r²SCAN predicts that monoclinic Nb₈O₁₄H (space group P2/m) has a density of 5.66 g/cm³, an energy above competing phases of 56 meV/atom, a cohesive energy of 6.59 eV/atom and a states at Fermi level of 0.25 per eV per atom.
Experimentally, InCuTe2 (I-42d) has a density of 6.1 g/cm³ (chalcopyrite) and a cohesive energy of 2.78 eV per atom (heat of atomization). r²SCAN predicts that chalcopyrite InCuTe₂ has a density of 5.94 g/cm³, an energy above competing phases of -31 meV/atom and a cohesive energy of 3.07 eV/atom.
Measurements on BaNaB5O9 (P21/c) find a density of 3.232 g/cm³ (calculated from X-ray cell, X-ray diffraction). r²SCAN predicts that monoclinic BaNaB₅O₉ (space group P2₁/c) has a density of 3.18 g/cm³, an energy above competing phases of -11 meV/atom and a cohesive energy of 6.45 eV/atom.
r²SCAN+rVV10 gives tetragonal Al₄LiCsSb₂Te₄ (space group I-4m2) a density of 4.37 g/cm³, an energy above competing phases of 30 meV/atom and a cohesive energy of 3.40 eV/atom.
r²SCAN+rVV10 gives tetragonal Ir₂CsSi₂ (space group I4/mmm) a density of 8.05 g/cm³, a cohesive energy of 5.59 eV/atom and a states at Fermi level of 0.493 per eV per atom.
r²SCAN gives trigonal Sc₆K₂S₉ (space group P-31m) a density of 2.79 g/cm³, an energy above competing phases of 19 meV/atom, a cohesive energy of 5.20 eV/atom and a states at Fermi level of 0.30 per eV per atom.
r²SCAN+rVV10 predicts that Cs5Y4O8 (space group R-3m) has a density of 4.00 g/cm³, an energy above competing phases of 157 meV/atom, a cohesive energy of 5.23 eV/atom and a states at Fermi level of 0.13 per eV per atom.
r²SCAN gives LiSrCaMg2ScN4 (space group P21/m) a density of 3.47 g/cm³, an energy above competing phases of 203 meV/atom and a cohesive energy of 4.11 eV/atom.
r²SCAN predicts that monoclinic Y₄N₂Te₃ (space group C2/m) has a density of 5.57 g/cm³ and a cohesive energy of 5.43 eV/atom.
r²SCAN gives tetragonal HfCaN₂ (space group P4/nmm) a density of 6.51 g/cm³ and a cohesive energy of 6.14 eV/atom.
r²SCAN predicts that rhombohedral Co₃MnSi₄ (space group R3) has a density of 6.61 g/cm³, an energy above competing phases of 32 meV/atom, a cohesive energy of 4.93 eV/atom and a states at Fermi level of 0.07 per eV per atom.
r²SCAN predicts that rhombohedral Ru₁₀Co₈Mn₂B (space group R-3m) has a density of 10.15 g/cm³, an energy above competing phases of 229 meV/atom, a cohesive energy of 5.25 eV/atom and a states at Fermi level of 0.85 per eV per atom.
r²SCAN predicts that trigonal HfPd₅Mg₆Br₃₆ (space group P321) has a density of 4.40 g/cm³, an energy above competing phases of -1 meV/atom and a cohesive energy of 2.75 eV/atom.
r²SCAN gives Nb8Fe9Al7 (space group R-3m) a density of 6.86 g/cm³, a cohesive energy of 5.21 eV/atom and a states at Fermi level of 0.73 per eV per atom.
In the lab, SeO2 (selenolite, tetragonal, P42/mbc) shows a density of 4.161 g/cm³ (299 K, X-ray diffraction). r²SCAN+rVV10 gives tetragonal SeO₂ (space group I4/m) a density of 2.87 g/cm³, an energy above competing phases of 58 meV/atom and a cohesive energy of 3.49 eV/atom.
r²SCAN predicts that Ta3BeB5 (space group P-62m) has a density of 11.98 g/cm³, an energy above competing phases of 16 meV/atom, a cohesive energy of 7.24 eV/atom and a states at Fermi level of 0.20 per eV per atom.
r²SCAN predicts that Sn2TeSe (space group Pmc21) has a density of 5.91 g/cm³, an energy above competing phases of 17 meV/atom and a cohesive energy of 3.16 eV/atom.
r²SCAN predicts that cubic InPt₄Er (space group F-43m) has a density of 16.32 g/cm³, an energy above competing phases of 103 meV/atom and a states at Fermi level of 0.59 per eV per atom.
r²SCAN+rVV10 gives monoclinic WIn₂O₄ (space group C2) a density of 6.08 g/cm³, an energy above competing phases of 153 meV/atom and a cohesive energy of 5.26 eV/atom.
r²SCAN predicts that trigonal Hf₂ScN₃ (space group P-3m1) has a density of 10.68 g/cm³, an energy above competing phases of 11 meV/atom, a cohesive energy of 7.22 eV/atom and a states at Fermi level of 0.24 per eV per atom.
Measurements on TiBaO3 (Pm-3m) find a density of 6.02 g/cm³ (cubic). r²SCAN+rVV10 predicts that cubic TiBaO₃ (space group Pm-3m) has a density of 6.13 g/cm³, an energy above competing phases of 5 meV/atom and a cohesive energy of 6.62 eV/atom.
GGA-PBEsol predicts that orthorhombic In₂NiYb (space group Cmcm) has a density of 9.46 g/cm³ and a states at Fermi level of 1.00 per eV per atom.
r²SCAN gives monoclinic V₅Ta₅Rb₆O₂₈ (space group Pm) a density of 5.73 g/cm³, an energy above competing phases of 21 meV/atom and a cohesive energy of 6.09 eV/atom.
In the lab, VYO4 (I41/amd) shows a density of 4.25 g/cm³ (zircon, calculated from X-ray cell). r²SCAN gives wakefieldite (VYO₄) a density of 4.24 g/cm³, an energy above competing phases of -200 meV/atom and a cohesive energy of 6.65 eV/atom.
r²SCAN gives tetragonal WAl₂O₆ (space group P4₂/mnm) a density of 6.40 g/cm³, an energy above competing phases of 13 meV/atom and a cohesive energy of 6.43 eV/atom.
r²SCANh predicts that orthorhombic RuTiCuO₆ (space group Cmmm) has a density of 5.64 g/cm³ and an energy above competing phases of 86 meV/atom.
r²SCANh predicts that V7SiO20 (space group P1) has a density of 3.05 g/cm³ and an energy above competing phases of 87 meV/atom.
r²SCAN+rVV10 gives Zn2Ni(BF4)2F6 (space group P-3) a density of 3.73 g/cm³, an energy above competing phases of 0 meV/atom and a cohesive energy of 4.34 eV/atom.
r²SCAN+rVV10 gives orthorhombic RaB₂O₄ (space group Pbcn) a density of 5.00 g/cm³ and a cohesive energy of 6.53 eV/atom.
r²SCAN gives monoclinic AlNa₂CsO₃ (space group C2/m) a density of 3.75 g/cm³ and a cohesive energy of 4.29 eV/atom.
r²SCAN predicts that Hf2Zr2Hg2C3 (space group P-3m1) has a density of 11.30 g/cm³, an energy above competing phases of -6 meV/atom, a cohesive energy of 6.16 eV/atom and a states at Fermi level of 0.20 per eV per atom.
r²SCAN+U predicts that triclinic V₉SiO₂₅ (space group P-1) has a density of 3.36 g/cm³ and an energy above competing phases of 74 meV/atom.